alpha-quartz SiO2, Y_{Si} center, charge 0, spin 1/2, about C1 symmetry, nucleus: Y with 6 O at 2.02 to 2.88 Å, part of the defect, 2.59 Å from the atom with the most spin; HSE06; net spin on the atom (in its Voronoi cell) -0.005 electrons; net s spin on the atom (in its PAW sphere) -0.001 electrons; net p spin on the atom (in its PAW sphere) -0.002 electrons; net d spin on the atom (in its PAW sphere) -0.005 electrons
InGaZnO4 (amorphous, low density, 4.75 g/cm³), O atom (of a hydroxyl; neighbours Zn at 1.99 Å (which has 4 O), In at 2.12 Å (4 O), In at 2.54 Å (5 O); H at 0.968 Å; 0.97 Å from the defect) at an O vacancy holding two H (charge +2; as one H on metal and a hydroxyl; the missing O was bonded to 1 In and 3 Zn; nearest metals Zn at 1.9 Å, In at 1.9 Å, Zn at 2.0 Å, Zn at 3.1 Å and Zn at 3.2 Å); LAK ΔSCF on r2SCAN geometries (remark: a learned potential made the glass; without the cell's charged background, about 0.2 eV higher per unit of positive charge); core-level O 1s binding-energy shift (relative to its element's mean in the defect-free film) 2.34 eV
4H-SiC (space group P63mc), O on C's site next to P on Si's site, 4H polytype, charge +1, on the Si site with 4 C at 1.88 to 1.89 Å and the C site with 4 Si at 1.88 to 1.90 Å, atom: C with 1 P at 1.85 Å and 3 Si at 1.87 to 1.91 Å, 1.9 Å from the defect; PBEsol ΔSCF on r2SCAN geometries (remark: such values missed their lab check); core-level C 1s binding-energy shift (relative to the same site in the perfect crystal) 0.74 eV; core-level C 1s binding-energy shift (relative to the mean over C's sites in the perfect crystal) 0.71 eV
CH3C(O)CCHC(CCH)CH(C)CH2* dissociation into CH2CH(C)C(CCH)CHC* and CH3CO* on Ru(10-15); optB88-vdW//rev-vdW-DF2 (remark: not checked against measurements); reaction energy (each species adsorbed separately) 0.16 eV
tetragonal HfO2, Nb_{Hf} center, with the pure elements as reservoirs; r2SCAN with HSE06 band edges (remark: not checked against measurements); formation energy with Fermi level in mid gap 2.44 eV; most stable charge with Fermi level in mid gap 1 e
gas-phase dissociative ionization e⁻ + BEt → B + C2H5⁺ + 2 e⁻; r2SCAN-D4//ωB97X-D3(BJ) (remark: not checked against measurements); thermochemical threshold energy at 0 K 11.77 eV
SiHN(CH3)2* dissociation into N(CH3)2* and SiH* on W(110); harmonic transition-state theory on optB88-vdW//rev-vdW-DF2 (remark: the same calculation in rev-vdW-DF2 missed its lab check on barriers); log10 of the forward rate constant in s⁻¹ (200 °C) 11.0; log10 of the forward rate constant in s⁻¹ (300 °C) 11.5; log10 of the forward rate constant in s⁻¹ (400 °C) 11.8; log10 of the backward rate constant in s⁻¹ (300 °C, per site at unit coverages) 6.8
cubic NiAl intermetallic (space group Pm-3m), free-standing 1.42 nm thick (110) film, 7 atomic layers; PBEsol on rescaled r2SCAN geometries (remark: this method missed its lab check on elements' work functions); work function 4.83 eV
amorphous In-Ga-Zn oxide (In:Ga:Zn = 1:3:2), O atom (neighbours Ga at 1.96 Å (which has 5 O), Zn at 1.97 Å (4 O), Zn at 1.98 Å (5 O), Zn at 2.06 Å (4 O); 3.55 Å from the defect) at an O vacancy (charge 0; the missing O was bonded to 1 In, 1 Ga and 2 Zn; nearest metals Ga at 1.4 Å, Zn at 1.4 Å, In at 2.5 Å, Zn at 2.7 Å and Zn at 3.4 Å), 1 eV broadening, energy scale calibrated to ZnO's measured peak; r2SCAN with half a core hole (remark: such values missed their lab check; a learned potential made the glass); onset of the O K-edge absorption (where the cross-section reaches 0.25 Mb) 532.06 eV; centroid of the O K-edge absorption (over 528 to 548 eV) 539.28 eV; peak energy of the O K-edge absorption (1st of 2 peaks) 535.3 eV; peak energy of the O K-edge absorption (2nd of 2 peaks) 540.2 eV
monolayer WS2 on a polar monolayer of CuInP2Se6, 2×2 on 1×1 cells, the polar layer strained to fit, as the polar layer's dipole switches from away from WS2 to toward it; HSE06-D3(BJ) on r2SCAN+rVV10 geometries (remark: not checked against measurements); change in the electrostatic potential step (vacuum above minus below) 0.751 V
tetragonal P4mm PbTiO3(001) ferroelectric capacitor with Pt(001) electrodes under short-circuit boundary conditions, 17 cation planes thick, ending in PbO, fcc Pt strained to fit the film, abrupt single-domain model, with La in place of all the outermost cations at its top interface, polarized toward the top interface; r2SCAN+rVV10 (remark: not checked against measurements); out-of-plane strain in the film's middle (relative to the bulk at the same in-plane lattice) -3.3 %; mean out-of-plane polar cation-anion offset in the bulk 0.41 Å
gaseous ZrCl3(OSiMe3), name: trichloro(trimethylsiloxo)zirconium; PBE0-D3(BJ)//ωB97X-D3(BJ) (remark: not checked against measurements); vertical ionization energy 10.27 eV; adiabatic ionization energy 9.45 eV; vertical electron affinity 0.31 eV; adiabatic electron affinity 1.04 eV; anion vertical detachment energy 1.99 eV
adsorbed CH3C(O)2CHC(CH)O on Mo(110); RPBE//rev-vdW-DF2 (remark: the same calculation in rev-vdW-DF2 missed its lab check); formation energy (against CH4(g), H2O(g) and H2(g)) 5.33 eV
amorphous Si3N4, surface groups: 4.3 NH2/nm² + 4.3 NH/nm², (dimethylamino)dimethyl(3,3,3-trifluoropropyl)silane adsorbed, 1.16 nm² cell, gas at 10 Pa; transition-state theory on rev-vdW-DF2//r2SCAN+rVV10 (remark: not checked against measurements; one patch of a glass that a learned potential made; the slab has a lower form); log10 of the equilibrium fractional coverage by the intact molecule, ignoring reactions (250 °C) -8.3
tetragonal (P42/nmc) HfO2 with N on 3.12% of the anion sites and compensating vacancies on 1.56% of the O sites, clamped to the polar phase's (111) plane at -2% biaxial strain, in its own lowest orientation, Hf32O61N2 cell; r2SCAN+rVV10 (remark: not checked against measurements; the tetragonal cell is distorted, and is tetragonal only on average); mean optical permittivity 4.80
α-Al2O3, C_{O}–C_{Al} pair, charge -3, atom: C with 1 C at 1.25 Å and 1 Al at 2.06 Å, part of the defect; r2SCAN ΔSCF (remark: such values missed their lab check); initial-state part of the C 1s shift (relative to C on Al's site at charge +1) -9.18 eV
intermediate structure in the gas-phase conversion of RhCl(PF3) and SiH2Cl2 into RhH(SiHCl2)Cl(PF3) by oxidative addition, triplet, with both the old and the new bonds; PW6B95-D3(BJ)//ωB97X-D3(BJ) (remark: not checked against measurements); enthalpy at 298 K relative to the separated reactants -56.0 kJ/mol
slab of Si(001) with an otherwise unterminated 2×1 surface, band of the Si-Cl stretch of Cl bonded to Si (mixed with the motion of the slab's own bonds; one mode per cell) at the reacting site before the step Cl* + H* → HCl(g) (at neighbouring atoms of two dimers in one row (Si-Cl and Ge-H)), 2.4 nm² cell; PBEsol; harmonic wavenumber 500 cm-1
reaction CH2NH* → CH2* + NH* on Mo/Si-terminated tetragonal MoSi2(110); RPBE//rev-vdW-DF2 (remark: not checked against measurements); reaction energy (each species adsorbed separately) -0.56 eV
CuAu-I GaAlAs2, Li_{Al} center, an ordered alloy, in the growth that favours it most, with chemical potentials relative to the elements of -1.15 eV for Li and -1.23 eV for Al; r2SCAN with HSE06 band edges (remark: not checked against measurements); formation energy with Fermi level at valence band top (charge 0) 2.44 eV; formation energy with Fermi level at valence band top (charge -1) 2.53 eV; formation energy with Fermi level at valence band top (charge -2) 2.95 eV; formation energy with Fermi level in mid gap 1.10 eV
reactant-side complex on the gas-phase pathway from MoOF4 + cyclo[OSiH2OSiH2OSiH2OSiH2] to MoO(OSiH2OSiH2OSiH2OSiH2F)F3, singlet; second reactant: a molecular model of a siloxane ring of four Si; surface modeled: silica; ωB97X-D3(BJ); Si-F distance (bond that the reaction forms) 2.97 Å; Si-F Mayer bond order (bond that the reaction forms) 0.00
the reaction Co(acac)3(g) + 3 Al(CH3)2Cl(g) → CoAl(s) + 1/2 AlCl3(g) + 3/2 AlCl(g) + 21/4 C2H4(g) + 6 CO(g) + 9/2 CH4(g), acac: acetylacetonate; r2SCAN+rVV10//rev-vdW-DF2 (remark: this method missed its lab check, putting depositions too far uphill); electronic reaction energy 12.32 eV; reaction free energy with each gas at 1 bar (200 °C) 2.05 eV; reaction free energy with each gas at 1 bar (300 °C) 0.11 eV; reaction free energy with each gas at 1 bar (400 °C) -1.80 eV